First-principles data

When the La_Hf–Zr_Hf center in hafnium(IV) oxide (HfO2) (Pca2_1) (charge 0, spin 1/2, about C1 symmetry, nucleus: La with 8 O at 2.29 to 2.97 Å, part of the defect, 2.32 Å from the atom with the most spin) is calculated with PBEsol on HSE06 geometries (remark: a lower, rearranged state exists; the electron may be partly the host's own), the integrated spin magnetization in the atom's Voronoi volume is 0.035 electrons.
We ran RPBE//rev-vdW-DF2 on CHOH adsorbed on Ru(10-15) precovered with 1.2 dmbd per nm² (1.69 nm² cell, dmbd: 2,3-dimethylbutadiene) (remark: the same calculation in rev-vdW-DF2 missed its lab check on clean surfaces) and found that its E_f [CH4(g)/H2O(g)/H2(g) reference] is 1.44 eV.
When Mg-substituted polar orthorhombic Hf0.5Zr0.5O2 with Mg on 3.12% of cation sites, having compensating vacancies on 1.56% and uncompensated vacancies on 1.56% of its O sites (unstressed, one Zr16Hf15MgO62 special quasi-random structure, single-domain, long axis labelled 1, positive 3 along the polarization relative to the fluorite parent phase) is calculated with hybrid DFT (HSE06) (remark: not checked against measurements), the e33 is -0.93 C m⁻², the e31 is -1.05 C m⁻², the e32 is -1.16 C m⁻², the e15 is -0.06 C m⁻² and the e24 is 0.83 C m⁻².
When Ni_Hf in zircon-type hafnium(IV) silicate (charge -1, spin 3/2, about Cs symmetry, nucleus: O with 1 Si at 1.62 Å, 1 Hf at 2.10 Å and 1 Ni at 2.13 Å, 2.13 Å from the atom with the most spin, mean of 2 alike) is calculated with PBEsol on HSE06 geometries, the Fermi contact hyperfine coupling a_iso of ¹⁷O is -16.3 MHz, the anisotropic part b of the ¹⁷O hyperfine interaction (A∥ = a_iso + 2b) is -9.81 MHz, the oxygen-17 quadrupole coupling constant (QCC) is 3.97 MHz and the integrated spin magnetization in the atom's Voronoi volume is 0.173 electrons.
We ran rev-vdW-DF2 on the reaction Al(iPr-amd)I* → AlI* + iPr-amd* on Al/Cu-terminated θ-CuAl2(101) (iPr-amd: N,N'-diisopropylacetamidinate) (remark: this method puts whole depositions too far uphill) and found that its ΔEr (each adsorbed species calculated separately) is 0.39 eV.
When a single In adatom at a close-packed step of Rh(100) is calculated with transition-state theory on PBEsol (remark: the same calculation in r2SCAN+rVV10 missed its lab check on barriers), the intralayer hop rate per path on the terrace, 25 °C is 1100 s⁻¹, the intralayer hop rate per path on the terrace, 100 °C is 87000 s⁻¹, the intralayer hop rate per path on the terrace, 250 °C is 1.3e+07 s⁻¹ and the intralayer hop rate per path on the terrace, 400 °C is 2.1e+08 s⁻¹.
We ran r2SCAN+rVV10 on Mg substituting for Hf at the 180° domain wall on (100) in ferroelectric orthorhombic (Pca2_1) HfO2 (tetragonal-reversed, polar-in-register wall, charge -2, position (0, 0, 0) of the non-polar parent unit cell, one defect every 51 Å² of wall, wall advancing by O crossing the cation plane) (remark: not checked against measurements; uncorrected for its images' field, which can attract the wall) and found that its ΔE‡ of the domain-wall step through the defect, easier direction is 0.025 eV, its migration barrier for the domain-wall step through the defect, harder direction is 0.491 eV, its overall energy barrier for the domain wall to pass the defect, easier direction is 0.429 eV and its Ea for domain-wall motion past the defect (overall, hard direction) is 0.491 eV.
We ran r2SCAN+rVV10 on Ga/Lu co-doped zinc-blende AlN (16.7% Ga and 16.7% Lu, as fractions of cation sites) (zero pressure, one Al32Ga8Lu8N48 SQS) (remark: not checked against measurements) and found that its lattice parameter a is 4.505 angstrom.
We ran HSE06+rVV10 on r2SCAN+rVV10 geometries on single Pb atom on free-standing ML 1H-WSe2 with a pair of nearest-neighbour vacant Se columns (remark: the same calculation in r2SCAN+rVV10 missed its lab check) and found that its E_ads at the most favorable site, referenced to the isolated atom, positive for binding is 3.81 eV, its energy at the penetration transition state, referenced to the free atom is -1.94 eV, its energy of the lowest-energy site referenced to the adatom on the pristine sheet is -2.86 eV and its energy relative to an adatom on the pristine sheet at the transition state for passing through is -1.00 eV.
When an N atom (bonded to 2 C and Si; accepting an H bond from O) of intact adsorbed SiH2(NEt2)2 on hydroxyl-covered monoclinic ZrO2(-111) with a bridging OH density of 4.5 × 10¹⁴ cm⁻² (surface coverage 0.75 nm⁻²) is calculated with HSE06 ΔSCF on r2SCAN+rVV10 geometries (remark: its lab check passed, but had no case like this; a bond of the surface opens), the N 1s BE (vs. E_vac of the adsorbate-free surface, one-point calibration to experiment) is 402.90 eV.
We ran r2SCAN+rVV10//rev-vdW-DF2 on the cyclo[CH(SiCl2)CHCHCHCH]* → cyclo[CH(SiCl)CHCHCHCH]* + Cl* step on tetragonal MoSi2(110) (Mo/Si termination) (remark: the same calculation in rev-vdW-DF2 missed its lab check) and found that its ETS − EIS, with the adsorbed reactant as initial state is 0.08 eV.
We ran rev-vdW-DF2 on the band of the antisymmetric N-C stretch of CH3 bonded to N (mixed with the rock of CH3 bonded to N; the lower in wavenumber of 2 such; one mode per cell) at the reacting site before the step SiMe3* → SiMe2* + Me* (earlier: SiMe3(NMe2) dissociates at its bond to NMe2) on clean Ir(111) surface (in-plane cell area of 1.0 nm²) (remark: not checked against measurements) and found that its out-of-plane IR intensity per cell is 0.0 km/mol.